Computed values

Formula & Functional & Remark & SD over sites of the energy of incorporation from ½Cl2 into an existing oxygen vacancy (charge 0 before, +1 after, Fermi level at the conduction band edge) [eV] & SD over sites of the energy of incorporation from ½Cl2 into an existing oxygen vacancy (charge +2 before, +1 after, Fermi level at the conduction band edge) [eV] \\
\hline
a-InGaZnO (In:Ga:Zn = 3:1:1) with one O atom replaced by Cl & HSE & a learned potential made the glass; not checked against measurements & 0.55 & 0.64 \\